First-principles data

Q: What does r2SCAN+rVV10 give for the reaction As-Se + H2O → As-OH + H-Se of one molecule with one As-Se bond in amorphous As2Se3 (at one 2.5 Å bond picked as typical, with the attacked As bonded to 3 Se, and the leaving Se to 2 As at an angle of 88° to the bond, with the molecule beside it, before it reacts) (remark: a learned potential made the glass)?
A: The Bader atomic charge Q of the attacked arsenic centre is 0.59 e, the AIM charge on the departing selenium atom is -0.36 e, the Bader charge on the O atom of the molecule is -1.28 e and the AIM charge on the hydrogen atom being transferred is 0.61 e.